[r2SCAN+rVV10] MoCl5/m-ZrO2(-111) (clean surface), molecularly adsorbed at 0.75 per nm² (remark: at best metastable, as a reacted form is lower in r2SCAN+rVV10): shortest adsorbate–surface Cl–Zr distance = 2.68 angstrom, shortest adsorbate–surface Mo–O distance = 1.79 angstrom, maximum adsorption-induced Mo–Cl bond length change = 0.305 angstrom
[r2SCAN] interstitial C at the Σ11 (113)[1-10] symmetric tilt grain boundary in fluorite NiSi2, one solute atom per 0.72 nm² (remark: not checked against measurements): Rice-Wang ΔW_sep per solute, most favorable free-surface site on either side of the fracture (< 0 embrittling) = 0.00 eV, solute-induced change in work of separation, with the solute at its most stable site on either fracture surface = 0.00 J/m^2, fracture-surface segregation energy, lowest over the sites of both surfaces, relative to interstitial solute in bulk NiSi2 (negative = attractive) = -2.17 eV
[ωB97M-V//ωB97X-D3(BJ)] reaction BiH⁺(g) → Bi⁺(g) + H(g) (remark: not checked against measurements; an atom's spin-orbit lowering may be too small): dissociation energy at 0 K = 1.45 eV
[a collision-limit estimate on r2SCAN-D4//PBE0-D3(BJ)] gas-phase reaction Sr(iPr-fmd)2 → Sr(iPr-fmd) + iPr-fmd, iPr-fmd: N,N'-diisopropylformamidinato (remark: not checked against measurements): maximum possible log10 k∞ at 200 °C, k∞ in s⁻¹ = -23.2, maximum possible log10 k∞ at 300 °C, k∞ in s⁻¹ = -15.5, maximum possible log10 k∞ at 400 °C, k∞ in s⁻¹ = -10.1
[HSE06] aluminium antimonide in F-43m, P at the Al position: photoluminescence linewidth at 300 K for recombination of a conduction-band electron with the defect in charge state +1 = 0.21 eV
[HSE06 + Boltzmann transport with a constant relaxation time] B3 Ru7 in P63mc, r2SCAN-relaxed structure (remark: the same calculation in r2SCAN missed its lab check on Hall coefficients for a constant mean free path): initial slope dρ_H/dB of the ordinary Hall resistivity for B ∥ a at 295 K (negative if electron-like) = 2.42 ×10⁻¹⁰ m³/C, initial slope dρ_H/dB of the ordinary Hall resistivity at 295 K for B ∥ c (negative if electron-like) = 7.68 ×10⁻¹⁰ m³/C, low-field ordinary Hall constant at 295 K, averaged over field directions (positive if hole-like) = 4.18 ×10⁻¹⁰ m³/C
[scalar-relativistic ωB97M-V] an isolated pair of neutral Rb atoms, lowest electronic state found, relative to the separate atoms (remark: not checked against measurements): interaction potential at an internuclear distance of 0.3 Å = 8710.3 eV, interaction potential at an internuclear distance of 0.35 Å = 5876.2 eV, interaction potential at an internuclear distance of 0.4 Å = 4073.6 eV, interaction potential at an internuclear distance of 0.45 Å = 2947.5 eV, interaction potential at an internuclear distance of 0.5 Å = 2199.2 eV, interaction potential at an internuclear distance of 0.6 Å = 1184.2 eV
[r2SCAN] interstitial O near the interface of amorphous SiO2 on amorphous InGaZnO4, 6.2 Å into the amorphous InGaZnO4 from interface 2, bonded to 1 In + 1 O + 1 Zn at charge +2, bonded to 2 Ga + 1 In + 1 Zn at charge -2 (remark: one site in one model; a metastable level in HSE06; the glass itself may hold the carrier; the defect moves or rebonds away from this site; the same calculation in HSE06 missed its lab check): defect level (+1/0) above EV of a-InGaZnO4 = 0.27 eV, defect level (0/-1) above EV of a-InGaZnO4 = 1.28 eV
[rev-vdW-DF2] hydroxylated (-111)-oriented monoclinic HfO2 surface with 2.3 × 10¹⁴ terminal and 2.3 × 10¹⁴ bridging OH per cm², band of the bend of OH bonded to two Hf (the highest in wavenumber of 5 such; one mode per cell) at the reacting site before the step O-H* + O-HfCl3* → (O)2HfCl2* + HCl (earlier: HfCl4 binds at O-H and loses Cl as HCl), 1.3 nm² per periodic cell (remark: not checked against measurements): per-cell infrared absorption intensity for light polarized normal to the surface = 0.7 km/mol
[transition-state theory on r2SCAN+rVV10] non-crystalline SiO2 with 4.1 OH nm⁻², on which O-H* + WF6 → O-WF5* + HF has taken place, reaction WF5* + H2 → WHF4* + HF, A = 1.45 nm², P = 10 Pa (remark: not checked against measurements; one patch of a glass that a learned potential made; the reference surface relaxed to a lower form; the slab has a lower form): base-10 logarithm of the per-site net rate in s⁻¹ at 150 °C, assuming no competing reactions = -17.3, base-10 logarithm of the per-site net rate in s⁻¹ at 250 °C, assuming no competing reactions = -13.6, base-10 logarithm of the per-site net rate in s⁻¹ at 350 °C, assuming no competing reactions = -11.0, base-10 logarithm of the per-site net rate in s⁻¹ at 450 °C, assuming no competing reactions = -9.2
[r2SCAN+rVV10] EtSH adsorbed on TiN(111), with a full layer of NH in the places of the next N, molecularly adsorbed at 1.08 per nm² (remark: an idealized termination): nearest nonbonded approach of adsorbate S to surface H = 2.71 angstrom
[PBE0-D3(BJ)//ωB97X-D3(BJ)] gas-phase dissociative ionization e⁻ + YCl2(OiPr) → YCl(OiPr) + Cl⁺ + 2 e⁻ (remark: not checked against measurements): 0 K thermochemical limit for the reaction = 18.18 eV